{"formula": "CrY3O6(0001)", "sg": "R-3, #148", "xc": "DFT-r2SCAN", "remark": "may be polar", "γ_surf [J/m^2]": 1.55}